Simulation summary

r²SCAN (on a learned potential's structures, which DFT didn't relax again where its forces were small, with any size correction from that potential's own relaxations) gives langasite-type Ba3Fe3SbSi2O14 (ion: Cu, by: interstitial, directions: 1) a migration barrier for interstitial Cu along the easiest path of 0.92 eV.
r²SCAN (on a learned potential's structures, which DFT didn't relax again where its forces were small, with any size correction from that potential's own relaxations) gives silicon dicarbodiimide (Pn-3m, #224) (remark: here with no correction for the supercell's size) a migration barrier for interstitial Cu along the easiest path of 0.603 eV.
r²SCAN (on a learned potential's structures, which DFT didn't relax again where its forces were small, with any size correction from that potential's own relaxations) predicts that ZrMoN2 (P63/mmc, #194) (ion: Cu, by: interstitial, directions: 1) has a migration barrier for interstitial Cu along the easiest path of 1.263 eV.
r²SCAN (on a learned potential's structures, which DFT didn't relax again where its forces were small, with any size correction from that potential's own relaxations) predicts that InSiO3 (P-31m) has a migration barrier for interstitial Cu along the easiest path of 0.257 eV.
r²SCAN (on a learned potential's structures, which DFT didn't relax again where its forces were small, with any size correction from that potential's own relaxations) gives Ba3Sc2O6 (I4/mmm) a migration barrier for interstitial Cu along the easiest path of 0.228 eV.
r²SCAN (on a learned potential's structures, which DFT didn't relax again where its forces were small, with any size correction from that potential's own relaxations) gives CaZn2N2 (P-3m1, #164) (remark: here with no correction for the supercell's size) a migration barrier for interstitial Cu along the easiest path of 0.521 eV.
r²SCAN (on a learned potential's structures, which DFT didn't relax again where its forces were small, with any size correction from that potential's own relaxations) predicts that brownmillerite Sr2In2O5 has a migration barrier for interstitial Cu along the easiest path of 0.308 eV.
r²SCAN (on a learned potential's structures, which DFT didn't relax again where its forces were small, with any size correction from that potential's own relaxations) predicts that Zn2Mo3O8 (P63mc, #186) (ion: Cu, by: interstitial, directions: 1) (remark: here with no correction for the supercell's size) has a migration barrier for interstitial Cu along the easiest path of 0.595 eV.